Calculations on C on S's site next to Re on Mo's site in 2H-MoS2 [P63/mmc] (2H polytype, at the measured lattice, charge +1, Cs symmetry, local vibrational mode: the 2nd highest of 3, mainly a stretch of Re-C) with r²SCAN yield an isotope shift of the harmonic wavenumber (¹³C in place of ¹²C at the defect's C) of -23.2 cm-1. With r²SCAN, we obtain for Ge-site P neighboring interstitial O in zinc-blende Si0.5Ge0.5 [F-43m] (an ordered alloy, charge +1, Cs symmetry, local vibrational mode: the 2nd highest of 7) an isotope shift of the harmonic wavenumber (¹⁸O in place of ¹⁶O at the defect's O) of -9.9 cm-1 and an isotope shift of the harmonic wavenumber (³⁰Si in place of ²⁸Si at a Si 1.60 Å from the defect's O) of -7.2 cm-1. Calculations on Zr-site Ge neighboring Zr-site Si in m-ZrO2 (charge -2, C1 symmetry, local vibrational mode: the 3rd highest of 3, mainly a stretch of O-Si) with r²SCAN (remark: its lab check passed, but had no case like this; the structure may be metastable in r2SCAN) yield an isotope shift of the harmonic wavenumber (³⁰Si in place of ²⁸Si at the defect's Si) of -6.4 cm-1 and an isotope shift of the harmonic wavenumber (¹⁸O in place of ¹⁶O at an O 1.65 Å from the defect's Si) of -29.8 cm-1. With r²SCAN, we obtain for La-site Si neighboring La-site Sr in hexagonal La2O3 (charge 0, C1 but nearly Cs symmetry, local vibrational mode: the highest of 4, mainly a stretch of O-Si) (remark: its lab check passed, but had no case like this) an isotope shift of the harmonic wavenumber (³⁰Si in place of ²⁸Si at the defect's Si) of -13.6 cm-1 and an isotope shift of the harmonic wavenumber (¹⁸O in place of ¹⁶O at an O 1.65 Å from the defect's Si) of -16.8 cm-1. With r²SCAN, we obtain for As-site C neighboring interstitial H in CuAu-I ordered In0.5Ga0.5As (In and Ga in alternate (001) planes (the real alloy is mostly random), charge 0, Cs symmetry, local vibrational mode: the 4th highest of 6) (remark: the structure may be metastable in r2SCAN) an isotope shift of the harmonic wavenumber (D in place of the defect's H) of -61.9 cm-1, a harmonic H/D wavenumber ratio (D in place of the defect's H) of 1.121 and an isotope shift of the harmonic wavenumber (¹³C in place of ¹²C at the defect's C) of -18.2 cm-1. With r²SCAN, we obtain for N on O's site next to Si on Y's site in cubic Y2O3 [Ia-3] (charge +3, C1 symmetry, local vibrational mode: the 2nd highest of 5) (remark: its lab check passed, but had no case like this) an isotope shift of the harmonic wavenumber (³⁰Si in place of ²⁸Si at the defect's Si) of -13.7 cm-1 and an isotope shift of the harmonic wavenumber (¹⁸O in place of ¹⁶O at an O 1.64 Å from the defect's Si) of -15.0 cm-1. Calculations on As-site O neighboring Ga-site Si in zinc-blende GaAs (charge +2, Cs symmetry, local vibrational mode: the 3rd highest of 4) with r²SCAN yield an isotope shift of the harmonic wavenumber (³⁰Si in place of ²⁸Si at the defect's Si) of -5.9 cm-1 and an isotope shift of the harmonic wavenumber (¹⁸O in place of ¹⁶O at the defect's O) of -9.1 cm-1. Calculations on Be on Ga's site next to Si on Ga's site in wurtzite GaN [P63mc] (charge 0, Cs symmetry, local vibrational mode: the highest of 9, mainly a stretch of N-Si) with r²SCAN yield an isotope shift of the harmonic wavenumber (³⁰Si in place of ²⁸Si at the defect's Si) of -6.2 cm-1 and an isotope shift of the harmonic wavenumber (¹⁵N in place of ¹⁴N at an N 1.76 Å from the defect's Si) of -14.4 cm-1. With r²SCAN, we obtain for B on a lattice site neighboring a native C interstitial in cubic diamond (C) (charge 0, C1 but nearly Cs symmetry, local vibrational mode: the 2nd highest of 2, mainly a stretch of C-C) an isotope shift of the harmonic wavenumber (¹³C in place of ¹²C at the defect's C) of -12.5 cm-1 and an isotope shift of the harmonic wavenumber (¹³C in place of ¹²C at a C 1.35 Å from the defect's C) of -29.7 cm-1.